First-principles data

According to TASK, trigonal Zn₂BeSe₂Te (P3m1, trigonal) has an electron effective mass m* of 0.20 m₀.
According to GGA-PBEsol, Ce3Te4 (I-43d) has an average volume per atom of 29.2 A^3/atom.